{"compound": "TlScS2", "space_group": "P6_3/mmc", "system": "wavelength: 248", "method": "HSE06 with independent particles", "optical absorption coefficient at 248 nm (HSE06 bands) [per μm]": 111.50, "electronic contribution to the relative permittivity from HSE06 bands at the independent-particle level": 7.19}
{"compound": "LiSbS2", "space_group": "R-3m", "system": "wavelength: 248", "method": "HSE06 with independent particles", "optical absorption coefficient at 248 nm (HSE06 bands) [per μm]": 140.52, "electronic contribution to the relative permittivity from HSE06 bands at the independent-particle level": 10.12}
{"compound": "CuGa4As3Se2", "space_group": "I-4m2", "system": "wavelength: 248", "method": "HSE06 with independent particles", "optical absorption coefficient at 248 nm (HSE06 bands) [per μm]": 101.41, "electronic contribution to the relative permittivity from HSE06 bands at the independent-particle level": 8.68}
{"compound": "BeZn3Al4Sb4Te4", "space_group": "R3m", "system": "wavelength: 248", "method": "HSE06 with independent particles", "optical absorption coefficient at 248 nm (HSE06 bands) [per μm]": 145.50, "electronic contribution to the relative permittivity from HSE06 bands at the independent-particle level": 8.12}
{"compound": "CaZnP2", "space_group": "P2_1/m", "system": "wavelength: 248", "method": "HSE06 with independent particles", "optical absorption coefficient at 248 nm (HSE06 bands) [per μm]": 124.18, "electronic contribution to the relative permittivity from HSE06 bands at the independent-particle level": 9.53}
{"compound": "PtGaIrSiS2", "space_group": "P21", "system": "wavelength: 248", "method": "HSE06 with independent particles", "optical absorption coefficient at 248 nm (HSE06 bands) [per μm]": 108.48, "electronic contribution to the relative permittivity from HSE06 bands at the independent-particle level": 12.11}
{"compound": "PdO2", "space_group": "Pbcn", "system": "wavelength: 248", "method": "HSE06 with independent particles", "optical absorption coefficient at 248 nm (HSE06 bands) [per μm]": 144.29, "electronic contribution to the relative permittivity from HSE06 bands at the independent-particle level": 9.73}
{"compound": "CaThP2", "space_group": "R-3m", "system": "wavelength: 248", "method": "HSE06 with independent particles", "optical absorption coefficient at 248 nm (HSE06 bands) [per μm]": 99.35, "electronic contribution to the relative permittivity from HSE06 bands at the independent-particle level": 10.42}
{"compound": "Ca2CuZn2P3", "space_group": "P63/mmc", "system": "wavelength: 248", "method": "HSE06 with independent particles", "optical absorption coefficient at 248 nm (HSE06 bands) [per μm]": 114.77, "electronic contribution to the relative permittivity from HSE06 bands at the independent-particle level": 8.95}
{"compound": "BaHfS3", "space_group": "Pnma", "system": "wavelength: 248", "method": "HSE06 with independent particles", "optical absorption coefficient at 248 nm (HSE06 bands) [per μm]": 81.66, "electronic contribution to the relative permittivity from HSE06 bands at the independent-particle level": 6.86}